Computed values

Formula  System  Functional  Remark  Result
SF6 adsorption complex on an isolated two-dimensional WS2 single layer  coverage 0.72 per nm², intact  HSE06-D3//r2SCAN+rVV10  not checked against measurements  E_slab+ads − E_slab − E_ads,free -0.28 eV
Ru(acac)3 adsorbed on Ru(0001) precovered with 5.0 CH3 per nm²  1.59 nm² cell, acac: acetylacetonate  r2SCAN+rVV10//rev-vdW-DF2  the same calculation in rev-vdW-DF2 missed its lab check on clean surfaces  chemisorption or physisorption energy (negative if bound) -1.63 eV; change in adsorbate binding energy from the clean surface (positive = weakened, negative = strengthened) 2.17 eV
NH2 on clean α-Al2O3(1-102)  coverage 0.82 per nm², intact  RPBE-D3//r2SCAN+rVV10  not checked against measurements  E_slab+ads − E_slab − E_ads,free -1.40 eV
NiCp(NO) adsorbed on Si-terminated NiSi2(111) precovered with 5.2 CH3 per nm²  1.15 nm² cell  optB88-vdW//rev-vdW-DF2  the same calculation in rev-vdW-DF2 missed its lab check on clean surfaces  chemisorption or physisorption energy (negative if bound) -1.21 eV; change in adsorbate binding energy from the clean surface (positive = weakened, negative = strengthened) 0.50 eV